DFT results

crystal & case & functional & remark & static isotropic electronic polarizability α$_{iso}$ [Å3] \\
\hline
gaseous HfBr(NMe2)2 & name: bromobis(dimethylamido)hafnium & ωB97M-V without VV10//ωB97X-D3(BJ) & not checked against measurements & 21.3 \\